First-principles data

With PBEsol, we obtain for polar orthorhombic (space group No. 29) Hf0.5Zr0.5O2 co-substituted with La (6.25% of cation sites) and Ge (3.12% of cation sites) plus compensating O-site vacancies (1.56% of O sites) (cell and ions relaxed to zero stress, single Zr15Hf14La2GeO63 SQS cell) (remark: not checked against measurements) a polycrystalline bulk modulus in the Hill approximation of 196 GPa and a shear modulus G (VRH) of 90 GPa.
Calculations on polar orthorhombic (Pca21) ZrO2 with Al on 6.25% of the cation sites, compensating vacancies on 1.56% of the O sites and uncompensated vacancies on 3.12% of the O sites (stress-free, one quasi-random Zr30Al2O61 cell) with HSE06 (remark: not checked against measurements) yield a polycrystalline bulk modulus in the Hill approximation of 201 GPa and a shear modulus G (VRH) of 90 GPa.
Calculations on polar orthorhombic (Pca21) HfO2 with Mn on 9.38% of the cation sites and compensating vacancies on 4.69% of the O sites (stress-free, one quasi-random Hf29Mn3O61 cell) with HSE06 (remark: not checked against measurements; the polar phase is strongly distorted; uncertain, as one strain is very soft) yield a polycrystalline bulk modulus in the Hill approximation of 185 GPa and a shear modulus G (VRH) of 71 GPa.
With r2SCAN+rVV10, we obtain for P42/nmc tetragonal ZrO2, Zn on 9.38% of cation sites, compensating O vacancies on 4.69% of O sites (cell and ions relaxed to zero stress, single Zr29Zn3O61 SQS cell) (remark: not checked against measurements; the tetragonal cell is distorted, and is tetragonal only on average) a polycrystalline bulk modulus in the Hill approximation of 193 GPa and a shear modulus G (VRH) of 78 GPa.
Calculations on Y-doped polar orthorhombic (Pca2_1) Hf0.5Zr0.5O2 with Y on 6.25% of cation sites, compensating vacancies on 1.56% and uncompensated vacancies on 1.56% of the O sites (cell and ions relaxed to zero stress, single Hf15Zr15Y2O62 SQS cell) with PBEsol (remark: not checked against measurements) yield a polycrystalline bulk modulus in the Hill approximation of 204 GPa and a shear modulus G (VRH) of 97 GPa.
With LDA, we obtain for polar orthorhombic (Pca21) ZrO2 with Y on 12.5% of the cation sites, Ge on 6.25% of the cation sites and compensating vacancies on 3.12% of the O sites (stress-free, one quasi-random Zr26Y4Ge2O62 cell) (remark: not checked against measurements; the polar phase is strongly distorted) a polycrystalline bulk modulus in the Hill approximation of 198 GPa and a shear modulus G (VRH) of 82 GPa.
With r2SCAN, we obtain for polar orthorhombic (Pca21) ZrO2 with Sr on 6.25% of the cation sites and Mo on 6.25% of the cation sites (stress-free, one quasi-random Zr28Sr2Mo2O64 cell) (remark: not checked against measurements; the polar phase is strongly distorted; uncertain, as one strain is very soft) a polycrystalline bulk modulus in the Hill approximation of 109 GPa and a shear modulus G (VRH) of 69 GPa.
With HSE06, we obtain for ZrO2:Ce (Pca2₁, Ce on 12.5% of cation sites) (cell and ions relaxed to zero stress, single Zr28Ce4O64 SQS cell) (remark: not checked against measurements) a polycrystalline bulk modulus in the Hill approximation of 203 GPa and a shear modulus G (VRH) of 98 GPa.
Calculations on HfO2:Ti (Pca2₁, Ti on 12.5% of cation sites) (cell and ions relaxed to zero stress, single Hf28Ti4O64 SQS cell) with PBEsol (remark: not checked against measurements) yield a polycrystalline bulk modulus in the Hill approximation of 191 GPa and a shear modulus G (VRH) of 106 GPa.
Calculations on tetragonal (P42/nmc) Hf0.5Zr0.5O2 with La on 12.5% of the cation sites, Ce on 6.25% of the cation sites and compensating vacancies on 3.12% of the O sites (stress-free, one quasi-random Hf13Zr13La4Ce2O62 cell) with r2SCAN+rVV10 (remark: not checked against measurements; the tetragonal cell is distorted, and is tetragonal only on average) yield a polycrystalline bulk modulus in the Hill approximation of 198 GPa and a shear modulus G (VRH) of 77 GPa.
Calculations on polar o-ZrO2 co-doped on the cation sublattice with Mg (3.12%) and Mo (3.12%) (cell and ions relaxed to zero stress, single Zr30MgMoO64 SQS cell) with HSE06 (remark: not checked against measurements) yield a polycrystalline bulk modulus in the Hill approximation of 167 GPa and a shear modulus G (VRH) of 93 GPa.
Calculations on polar orthorhombic (space group No. 29) Hf0.5Zr0.5O2 co-substituted with La (6.25% of cation sites) and Ce (3.12% of cation sites) plus compensating O-site vacancies (1.56% of O sites) (cell and ions relaxed to zero stress, single Zr15Hf14La2CeO63 SQS cell) with PBEsol (remark: not checked against measurements) yield a polycrystalline bulk modulus in the Hill approximation of 200 GPa and a shear modulus G (VRH) of 94 GPa.
With r2SCAN, we obtain for polar orthorhombic (space group No. 29) HfO2 co-substituted with Al (6.25% of cation sites) and Si (3.12% of cation sites) plus compensating O-site vacancies (1.56% of O sites) (cell and ions relaxed to zero stress, single Hf29Al2SiO63 SQS cell) (remark: not checked against measurements; uncertain, as one strain is very soft) a polycrystalline bulk modulus in the Hill approximation of 186 GPa and a shear modulus G (VRH) of 67 GPa.
Calculations on Pca2₁ HfO2 with 6.25% La on cation sites, compensated by vacancies on 1.56% of O sites (cell and ions relaxed to zero stress, single Hf30La2O63 SQS cell) with LDA (remark: not checked against measurements) yield a polycrystalline bulk modulus in the Hill approximation of 220 GPa and a shear modulus G (VRH) of 107 GPa.
Calculations on polar orthorhombic (Pca21) HfO2 with Sc on 6.25% of the cation sites and F on 3.12% of the anion sites (stress-free, one quasi-random Hf30Sc2O62F2 cell) with LDA (remark: not checked against measurements) yield a polycrystalline bulk modulus in the Hill approximation of 234 GPa and a shear modulus G (VRH) of 117 GPa.
With LDA, we obtain for polar orthorhombic (Pca21) ZrO2 with Ti on 18.8% of the cation sites (stress-free, one quasi-random Zr26Ti6O64 cell) (remark: not checked against measurements; uncertain, as one strain is very soft) a polycrystalline bulk modulus in the Hill approximation of 190 GPa and a shear modulus G (VRH) of 101 GPa.
With r2SCAN+rVV10, we obtain for polar orthorhombic (Pca21) Hf0.5Zr0.5O2 with Y on 6.25% of the cation sites, Ga on 6.25% of the cation sites and compensating vacancies on 3.12% of the O sites (stress-free, one quasi-random Hf14Zr14Y2Ga2O62 cell) (remark: not checked against measurements) a polycrystalline bulk modulus in the Hill approximation of 203 GPa and a shear modulus G (VRH) of 91 GPa.
Calculations on Pca2₁ Hf0.75Zr0.25O2 with 3.12% Sr on cation sites, compensated by vacancies on 1.56% of O sites (cell and ions relaxed to zero stress, single Hf23Zr8SrO63 SQS cell) with LDA (remark: not checked against measurements) yield a polycrystalline bulk modulus in the Hill approximation of 223 GPa and a shear modulus G (VRH) of 109 GPa.
With PBEsol, we obtain for polar orthorhombic (Pca21) HfO2 with Dy on 18.8% of the cation sites and compensating vacancies on 4.69% of the O sites (stress-free, one quasi-random Hf26Dy6O61 cell) (remark: not checked against measurements; the polar phase is strongly distorted) a polycrystalline bulk modulus in the Hill approximation of 205 GPa and a shear modulus G (VRH) of 87 GPa.
Calculations on polar o-HfO2 co-doped on the cation sublattice with In (12.5%) and Ta (12.5%) (cell and ions relaxed to zero stress, single Hf24In4Ta4O64 SQS cell) with PBEsol (remark: not checked against measurements) yield a polycrystalline bulk modulus in the Hill approximation of 200 GPa and a shear modulus G (VRH) of 104 GPa.
With r2SCAN, we obtain for Al-doped polar orthorhombic (Pca2_1) Hf0.5Zr0.5O2 with Al on 6.25% of cation sites, compensating vacancies on 1.56% and uncompensated vacancies on 1.56% of the O sites (cell and ions relaxed to zero stress, single Hf15Zr15Al2O62 SQS cell) (remark: not checked against measurements) a polycrystalline bulk modulus in the Hill approximation of 195 GPa and a shear modulus G (VRH) of 90 GPa.
Calculations on polar orthorhombic (Pca21) Hf0.5Zr0.5O2 with B on 12.5% of the cation sites and compensating vacancies on 3.12% of the O sites (stress-free, one quasi-random Hf14Zr14B4O62 cell) with r2SCAN (remark: not checked against measurements) yield a polycrystalline bulk modulus in the Hill approximation of 163 GPa and a shear modulus G (VRH) of 77 GPa.
Calculations on Zr-doped Pca21 HfO2, 25% of cation sites, with (010)-layered dopants occupying adjacent cation planes in sequence (σ = 0, Hf24Zr8O64 supercell) with PBEsol (remark: not checked against measurements) yield a polycrystalline bulk modulus in the Hill approximation of 218 GPa and a shear modulus G (VRH) of 111 GPa.
With LDA, we obtain for Hf0.5Zr0.5O2:Ce (Pca2₁, Ce on 12.5% of cation sites) (cell and ions relaxed to zero stress, single Hf14Zr14Ce4O64 SQS cell) (remark: not checked against measurements) a polycrystalline bulk modulus in the Hill approximation of 228 GPa and a shear modulus G (VRH) of 104 GPa.
Calculations on silicon-doped ZrO2, monoclinic P21/c polymorph, 6.25% cation-site doping (cell and ions relaxed to zero stress, single Zr30Si2O64 SQS cell) with r2SCAN+rVV10 (remark: not checked against measurements) yield a polycrystalline bulk modulus in the Hill approximation of 200 GPa and a shear modulus G (VRH) of 87 GPa.
With r2SCAN+rVV10, we obtain for Pca2₁ HfO2 with 12.5% Sm on cation sites, compensated by vacancies on 3.12% of O sites (cell and ions relaxed to zero stress, single Hf28Sm4O62 SQS cell) (remark: not checked against measurements) a polycrystalline bulk modulus in the Hill approximation of 205 GPa and a shear modulus G (VRH) of 90 GPa.
Calculations on P21/c Hf0.5Zr0.5O2 co-doped with 12.5% V on the cation sublattice and 6.25% N on the anion sublattice (cell and ions relaxed to zero stress, single Hf14Zr14V4O60N4 SQS cell) with r2SCAN+rVV10 (remark: not checked against measurements) yield a polycrystalline bulk modulus in the Hill approximation of 204 GPa and a shear modulus G (VRH) of 87 GPa.
Calculations on m-phase ZrO2 (P21/c) containing lutetium at 6.25% and niobium at 6.25% of all cations (cell and ions relaxed to zero stress, single Zr28Lu2Nb2O64 SQS cell) with r2SCAN+rVV10 (remark: not checked against measurements) yield a polycrystalline bulk modulus in the Hill approximation of 164 GPa and a shear modulus G (VRH) of 91 GPa.
With HSE06, we obtain for Ge-doped polar orthorhombic (Pca2_1) Hf0.5Zr0.5O2 with Ge on 6.25% of the cation sites and uncompensated vacancies on 3.12% of the O sites (cell and ions relaxed to zero stress, single Hf15Zr15Ge2O62 SQS cell) (remark: not checked against measurements) a polycrystalline bulk modulus in the Hill approximation of 179 GPa and a shear modulus G (VRH) of 98 GPa.
Calculations on Sn-doped polar orthorhombic (Pca2_1) ZrO2 with Sn on 3.12% of the cation sites and uncompensated vacancies on 3.12% of the O sites (cell and ions relaxed to zero stress, single Zr31SnO62 SQS cell) with PBEsol (remark: not checked against measurements) yield a polycrystalline bulk modulus in the Hill approximation of 189 GPa and a shear modulus G (VRH) of 95 GPa.
With r2SCAN+rVV10, we obtain for O-deficient t-HfO2 (P42/nmc) with 1.56% of O sites vacant and uncompensated (σ = 0, Hf32O63 supercell) (remark: not checked against measurements) a polycrystalline bulk modulus in the Hill approximation of 208 GPa and a shear modulus G (VRH) of 70 GPa.
Calculations on Sc-doped polar orthorhombic (Pca2_1) HfO2 with Sc on 6.25% of cation sites, compensating vacancies on 1.56% and uncompensated vacancies on 3.12% of the O sites (cell and ions relaxed to zero stress, single Hf30Sc2O61 SQS cell) with HSE06 (remark: not checked against measurements) yield a polycrystalline bulk modulus in the Hill approximation of 208 GPa and a shear modulus G (VRH) of 107 GPa.